First-principles data

Q: What does SCAN+rVV10 give for In2ZnCu2Se4S (Cm) (remark: doubtful: it includes the strain energy of another functional's geometry)?
A: The formation energy is -0.57 eV/atom.

Task: estimate the rVV10 result for Li2TeSeO6F2 (Cm).
Answer: electron effective mass 0.78 m_e

Q: What does HSE06 give for ordered In0.75Al0.25As (P3m1) ((0001)-plane biaxial strain: -0.75%)?
A: The lattice constant a is 4.202 Å, the lattice constant c is 13.98 Å, the density is 5.213 g/cm³, the mean distance to the nearest neighbour is 2.562 Å, the shortest distance from As to its first shell of neighbours is 2.464 Å and the longest distance from As to its first shell of neighbours is 2.653 Å.

Q: What does r2SCAN give for PdNi2Zn (P4/mmm)?
A: The volume is 12.3 Å³/atom.

Q: What does rVV10 give for CdSn2As2 (cadmium tin arsenide) (R-3m)?
A: The volume is 26.3 Å³/atom.

Experimentally, unstrained Nb2O5 (B, C2/c) has a refractive index of 2.64 (at 632.8 nm).
Q: What does r2SCAN give for niobium(V) oxide (C2/m) (+1.6% [100] uniaxial strain, lateral dimensions fixed)?
A: The lowest optical phonon at the zone centre (negative if imaginary) is 81.25 cm⁻¹, the mean electronic relative permittivity is 3.969 and the long-wavelength refractive index (mean over directions) is 1.992.

Q: What does vdW-DF-cx give for BaCdO2 (barium cadmium oxide) (P3121) (remark: doubtful: it includes the strain energy of another functional's geometry)?
A: The formation energy is -1.92 eV/atom.

Task: estimate the MACE-MPA-0 (machine-learned potential) result for ordered Hg0.4Cd0.6 (C2/m) (remark: doubtful: it relaxed to a cell whose proportions differ from the given one's by over 8%).
Answer: volume 24.0 Å³/atom

Task: estimate the HSE06+BSE result for Li3ClI2 (Imm2) ((001)-plane biaxial strain: -1.5%).
Answer: refractive index at 589 nm with excitons 1.987

Task: estimate the optB88-vdW result for In4BAs4Sb (R3m) (remark: doubtful: it includes the strain energy of another functional's geometry).
Answer: formation energy 0.10 eV/atom

Q: What does PBEsol give for Li2GeSSe2 (Imm2) (remark: without LO-TO splitting)?
A: The highest zone-center phonon is 374 cm-1.

Q: What does LDA give for CdAg2GeTe2Se2 (C2) ((100)-plane biaxial strain: -1.5%)?
A: The energy relative to the unstrained cell is 1.555 meV/atom and the mean in-plane stress, positive in tension is -0.606 GPa.